Simulation summary

## methylated amorphous SiO$_{2}$ with 2.8 Si-CH$_{3}$/nm² and 1.4 OH/nm² (model of SiOCH), reaction O-H* + Hf(NO3)4 → O-Hf(NO3)3* + HNO3, cell footprint 1.45 nm²
r²SCAN+rVV10 results
remark: one patch of a glass that a learned potential made; other bonds change too; the product isn't quite the equation's; the slab may have a lower form
length of the new Hf-O bond in the product: 1.91 angstrom

## antiparallel bilayer of SnS2 on GaSe sliding from AbbA BaC to AbbA CbA stacking, site letters run upward, cations lowercase and anions uppercase, layers constrained to equal in-plane lattice constants
DFT-LDA results
remark: not checked against measurements
cell parameter a: 3.664 angstrom
change in the potential step ΔV = V(vacuum above) − V(vacuum below): 0.6 mV
switchable 2D polarization (half the absolute change in out-of-plane dipole moment per unit area): 0.003 pC/m
sliding barrier (out of AbbA CbA stacking): 19.71 meV per unit cell
sliding barrier per area (out of AbbA CbA stacking): 1.695 meV/Å²
sliding barrier (out of AbbA BaC stacking): 16.85 meV per unit cell

## c-Si, Ru interstitial, charge -1, spin 1/2, about D2d symmetry, nucleus: Si with 4 Si at 2.35 to 2.36 Å, 4.48 Å from the atom with the most spin, mean of 4 alike
PBEsol on HSE06 geometries results
remark: the isotropic part lacks core polarization
²⁹Si a$_{iso}$: 0.22 MHz
²⁹Si dipolar hyperfine coupling T (A∥ = a$_{iso}$ + 2T): -0.25 MHz

## a-InGaZnO$_{4}$ (cooling rate 3 K/ps), O atom (bonded to 3 In and 1 Ga; 3.90 Å from the defect) at interstitial H (charge -1; as a hydroxyl; nearest metals Ga at 2.4 Å, In at 2.5 Å, In at 2.8 Å, In at 3.2 Å and Zn at 3.3 Å)
LAK on r²SCAN geometries results
remark: such values missed their lab check; a learned potential made the glass; it may ionize in a larger cell; metals trap two of the electrons, and in HSE06 such forms are almost never as stable as charge +1; includes a lasting rearrangement of the glass
¹⁷O quadrupole coupling constant (C_Q): 2.60 MHz

## clean Ru(0001), reaction FC6H4NH2 → C6H5FN* + H* (by C-H scission), 1.01 nm² supercell, gas pressure 10 Pa
transition-state theory on optB88-vdW//r²SCAN+rVV10 results
remark: r2SCAN+rVV10 missed its lab check on sticking probabilities
Arrhenius activation energy referenced to the adsorbed state at 250 °C: 0.81 eV
base-10 logarithm of the unimolecular rate constant from the adsorbed state in s⁻¹ at 250 °C: 5.4
base-10 logarithm of the reverse rate coefficient in s⁻¹ at 250 °C: 7.8
log10 of the reactive sticking probability at 250 °C: 0.0

## substitutional N on the O site in amorphous In-Zn-O (In:Zn = 1:5), O site, first-shell Zn at 1.95, 1.96, 1.96 and 2.01 Å in the undefected cell
HSE06 (relaxed in HSE06) results
remark: a learned potential made the glass; not checked against measurements, and a related check on crystals missed; one site in one model
effective Hubbard correlation energy U of the defect: -0.39 eV

## pair of neutral Mo atoms in vacuum, lowest-energy electronic solution found, vs. two non-interacting atoms
scalar-relativistic LDA results
remark: not checked against measurements
interatomic potential energy U(r) at r = 0.7 Å: 853.4 eV
interatomic potential energy U(r) at r = 0.8 Å: 508.8 eV
interatomic potential energy U(r) at r = 0.9 Å: 297.6 eV
interatomic potential energy U(r) at r = 1 Å: 173.2 eV
interatomic potential energy U(r) at r = 1.1 Å: 100.1 eV
interatomic potential energy U(r) at r = 1.2 Å: 56.42 eV

## a parallel bilayer of CdI2-type CaCl2 on InSe midway between AbbA BcA and AbbA CaB stacking, sites lettered from the bottom, anions in capitals, strained to a common lattice
HSE06-D3(BJ) on r²SCAN+rVV10 geometries results
remark: not checked against measurements; sensitive to the layer spacing, which this method didn't relax
relative energy (AbbA BcA stacking taken as zero): 19.96 meV per unit cell